AgAlLaY [F$\bar{4}$3m], (110) surface, thickness t = 10.4 Å; r2SCAN+rVV10; density of states within about 0.2 eV of the Fermi level: 0.857 states/eV per atom
Ti3Pd3Si2Ge [P-6]; RPA@r2SCAN; energy of mixing from TiPdGe and TiPdSi in the P-62m structure: 0.507 meV/atom
Pb$_3$S$_4$Sn [R$\bar{3}$m], neutral Sn interstitial (Sn$_{\mathrm{i}}$), 32-site supercell; mBEEF; net spin moment of the cell: 0.003 μB; largest spin moment on one atom: 0.000 μB
La6PS5 [C2/m], (010) surface, 6.2 Å film; r2SCAN; work function: 2.07 eV
SnO [Pca21], sheet, 1 layer; rev-vdW-DF2; calculated smallest direct gap: 2.868 eV [experiment: bulk SnO (P4/nmm): smallest direct gap 2.27 eV]
Mo$_3$Se$_6$Te$_2$W [Cm]; r2SCAN+rVV10; calculated widest gap near the Fermi level: 0.863 eV; calculated gap between filled and empty levels: 0.863 eV
BInP$_2$ [R3m]; r2SCAN+SOC; density of states within about 0.4 eV of the Fermi level: 0.059 states/eV per atom
VMoO5 [Cm], (010) surface, 7.4 Å film; r2SCAN; mean distance to the nearest neighbour: 1.746 Å; distance between the film's outermost nuclei: 6.918 Å; shortest distance between two atoms: 1.619 Å